Calculated properties

dissociative electron attachment to gas-phase CuF producing Cu⁻ and F; PBE0-D3(BJ)//ωB97X-D3(BJ) (remark: not checked against measurements); thermochemical threshold energy at 0 K 2.85 eV
[Pd(NH₂OH)(OH)(H₂O)₂]⁺ dissolved in water, square planar, singlet, ligand bound by 1 amine N, protonated at O on N; ligand, in any protonation state: hydroxylamine; ωB97M-V/SMD//B3LYP-D4 with no outer waters; HOMO energy -10.053 eV; LUMO energy (may be a diffuse state) -0.022 eV; continuum solvation energy -332.6 kJ/mol; dipole moment (about the center of mass) 10.34 D
gas-phase reaction Mo(iPr-amd)3 + NH3 → Mo(NH2)(iPr-amd)2 + HiPr-amd, iPr-amd: N,N'-diisopropylacetamidinato; ωB97M-V//PBE0-D3(BJ) (remark: not checked against measurements; the saddle lies below the separated products; the barrier from the reactants' complex may be much higher); activation enthalpy at 298 K (one step, from separated reactants) 18.5 kJ/mol; Gibbs energy of activation at 298 K and 1 bar (one step, from separated reactants) 71 kJ/mol; Gibbs energy of activation at 500 K and 1 bar (one step, from separated reactants) 106 kJ/mol; Gibbs energy of activation at 700 K and 1 bar (one step, from separated reactants) 139 kJ/mol
second transition state in the aqueous cleavage of the Si-O bond of Si(OSiH3)2Cl-OSiH3 (a cluster model of SiO2) by acid hydrolysis with H3O⁺, 3 further explicit waters, etchant at 1 mol/L, associative path; at this point: Si-O breaks and 2 H transfers; ωB97M-V/SMD//B3LYP-D4; Si-O Wiberg bond order (bond to the leaving group) 0.19; intrinsic atomic orbital charge on the central Si 1.76 e; intrinsic atomic orbital charge on the leaving O -0.87 e